Calculated properties

| Formula | Functional | Remark | Reaction enthalpy at 298 K [kJ/mol] |
|---|---|---|---|
| gas-phase reaction TaEt5 + NH3 → TaEt4(NH2) + C2H6 | CCSD(T)//PBE0-D3(BJ) | not checked against measurements | -112.2 |